First-principles data

| formula | symmetry | case | method | result |
|---|---|---|---|---|
| Mg2CuScS4 | Amm2 | - | DFT-PBEsol | energy relative to the I-42m ordering 50.17 meV per atom |
| RbLiGeF₆ | P312 | - | DFT-PBEsol | atomic volume 15.5 Å³/atom |
| ScHf4Fe5 | P4/mmm | on the lattice of ScTa4Fe5 | DFT-PBEsol | mean nearest-neighbour (NN) spacing 2.606 Å; mean bond length between the Hf site and its 8 nearest neighbours 2.622 Å |
| NiAg₅In₄ | C2/m | biaxially strained by -1.2% in the (001) plane | rMS-RPBEl | DOS near EF (about ±0.2 eV) 0.412 states/eV per atom |